Crystal	Symmetry	System	Functional	Result
Ta$_{2}$W$_{3}$	Fmmm	+2% strain along the [100] axis, no transverse cell relaxation	PBEsol	mean NN distance 2.752 Å; shortest Ta–X distance (X in the first shell) 2.795 Å; maximum first-shell Ta–neighbour separation r$_{max}$ 3.295 Å
ReSSe	-	freestanding sheet	PBEsol	mean NN distance 2.431 Å; separation of the outermost nuclei along the surface normal 3.440 Å; unit-cell parameter a 3.067 Å; average nearest-neighbor distance at the 6-coordinate Re site 2.472 Å
O$_{6}$PbTa$_{2}$	Pnma	+1.6% strain along the [001] axis, no transverse cell relaxation	PBEsol	mean NN distance 2.017 Å; shortest Pb–X distance (X in the first shell) 2.570 Å; maximum first-shell Pb–neighbour separation r$_{max}$ 2.761 Å
GeSiW	I4mm	+3% biaxial strain in (001), no Poisson relaxation	PBEsol	mean NN distance 2.633 Å; shortest Ge–X distance (X in the first shell) 2.618 Å; maximum first-shell Ge–neighbour separation r$_{max}$ 2.748 Å